First-principles data

clean GaN(10-10) slab, band of the umbrella of CH3 bonded to Si (3 modes per cell) at the reacting site after the step SiMe3(NMe2) → SiMe3* + NMe2*, 1.0 nm² surface cell by DFT (PBEsol) (remark: not checked against measurements; the product may have lower forms; rough, from few k-points) -> infrared intensity (per cell, summed over both in-plane directions) 99 km/mol
clean Ag(111) single-crystal surface, ordered monolayer of the carboxylic acid C13H10O2 (R-COOH → RCOO* + ½ H2, R = biphenyl-4-yl), coverage 4.63 molecules nm⁻², 2 per surface cell by optB88-vdW on rev-vdW-DF2 geometries (remark: not checked against measurements) -> reaction energy per molecule (from the uncoated surface and the gas, negative if favourable) -1.40 eV